Calculated properties

When Y₂Mn₂S₇ (Fd3̄m) is calculated with DFT (LDA), the net magnetization is 0.55 μB/atom.